Simulation summary

r2SCAN+rVV10 run on strontium lead selenide SrPb2Se3 [No. 71] finished: distance between the nearest lead and selenium atoms = 3.09 Å, distance between the nearest strontium and selenium atoms = 3.09 Å